First-principles data

compound & symmetry & method & energy of a vacancy of Te in a face [eV] \\
\hline
Bi4GeTe7 & P-3m1 & r²SCAN+D4 & 1.52 \\